We ran DFT-PBEsol on ScLaBr₄Cl₂ (Pm, #6) (under uniaxial strain of +1.5% in the [001] direction) (remark: doubtful: it relaxed to a cell whose proportions differ from the given one's by over 8%) and found that its cell volume per atom is 29 Å³ per atom.
When the tungsten molybdenum oxide W₂MoO₉ (Cmmm, #65) (ε_biax = +1.2% in the (001) plane) is calculated with MS2, the computed minimum vertical band gap is 1.064 eV.
When orthorhombic tridymite (SiO₂) (C222₁, #20) (under uniaxial strain of -2.4% in the [100] direction) is calculated with PBE+D2, the computed energy gap is 5.6 eV. Measurements on unstrained SiO2 (phase not stated) find a band gap of 9.0 eV (300 K).
We ran PBE+D3(BJ) on GeSi₂O₆ (C2, #5) (ε_biax = +2% in the (001) plane) and found that its strain energy is 2.756 meV per atom and its average in-plane stress (tensile positive) is 1.651 GPa.
When Sr₂NF (R-3m, #166) is calculated with SevenNet-0 (machine-learned potential), the cell volume per atom is 19 Å³ per atom.
We ran DFT-PBEsol on the indium gallium aluminum nitride InGaAlN₃ (Imm2, #44) (ε_biax = +3.6% in the (001) plane) and found that its a is 3.375 angstrom, its unit cell dimension b is 3.376 angstrom, its cell length c is 13.27 angstrom, its crystal density is 5.570 g/cm^3, its nearest-neighbor distance averaged over all atoms is 1.985 angstrom and its shortest N–neighbor distance in the first coordination shell is 1.933 angstrom.
We ran Stillinger-Weber (force field) on ordered CdS₀.₈Te₀.₂ (R3m, #160) (+1.5% [0001] uniaxial strain, lateral dimensions fixed) and found that its strain energy is 2.007 meV per atom and its σ (uniaxial, tension positive) is 1.611 GPa.
When ordered Sr₀.₇₅Ca₀.₂₅Se (Cmmm, #65) is calculated with DFT-PBE, the lowest optical-branch frequency at the BZ center (negative for an imaginary mode) is 68.11 cm-1.
When AlNbO4 (Pbcn) (+2.4% biaxial strain in the (001) plane, other dimensions held) is calculated with DFT-PBEsol, the average electronic part of the relative permittivity is 5.594 and the n_∞ (orientational average) is 2.365.
We ran MS2 on SbNbS4 (P-6m2) (+2% biaxial strain in the (0001) plane) and found that its density of states within about 0.2 eV of the Fermi energy is 0.691 states/eV per atom.
When the strontium titanium tin oxide Sr₂TiSnO₆ (Pmm2, #25) (in the unit cell of Ba₂TiSnO₆) is calculated with hybrid DFT (HSE06), the computed energy gap is 3.8 eV.
When the nickel tin selenide NiSnSe (P2₁3, #198) ((111) in-plane biaxial strain of -3%, no out-of-plane cell relaxation) is calculated with PET-MAD-S 1.6 (machine-learned potential), the strain energy is 26.00 meV per atom and the average in-plane stress (tensile positive) is -8.042 GPa.